First-principles data

GGA-PBEsol predicts that the solute Mn on the (100) surface of Cu in Fm-3m (unreconstructed, with the step along [011], on the vicinal (9 -1 1) surface with terraces 11.4 Å wide, one Mn per 7.6 Å of step, with Mn in place of a top-layer Cu atom at the step's foot) has a vertical distance above the unrelaxed step edge of -1.63 Å, a signed horizontal distance from the ideal, unrelaxed step edge (downhill positive) of 1.35 Å and a shortest Mn-Cu interatomic distance of 2.51 Å. GGA-PBEsol predicts that adsorbed atomic H on the (0001) surface of Ru in P63/mmc (unreconstructed, with the A step (close-packed, with a square microfacet), on the vicinal (01-19) surface with terraces 10.5 Å wide on average, between A and B steps in turn, one H per 8.1 Å of step, with H at the step, in an hcp hollow, bonded to 2 Ru of the step's edge and 1 Ru of the terrace) has a vertical distance above the unrelaxed step edge of 1.06 Å, a signed horizontal distance from the ideal, unrelaxed step edge (downhill positive) of -0.66 Å and a shortest H-Ru interatomic distance of 1.87 Å.